r2SCAN gives CaCu8Zn3 (space group P3m1) an average Bader charge of Ca of 1.32 e, an average Bader charge of Cu of -0.25 e and an average Bader charge of Zn of 0.21 e. r2SCAN predicts that CoPt3 (space group R-3m) has an average Bader charge of Co of 0.56 e and an average Bader charge of Pt of -0.19 e. r2SCAN+U predicts that CaMg30MnO32 (space group P4/mmm) has an average Bader charge of Ca of 1.47 e, an average Bader charge of Mg of 1.74 e, an average Bader charge of Mn of 1.46 e and an average Bader charge of O of -1.73 e. r2SCAN predicts that Co2LaSb2 (space group P4/nmm) has an average Bader charge of La of 1.52 e, an average Bader charge of Co of -0.36 e and an average Bader charge of Sb of -0.40 e.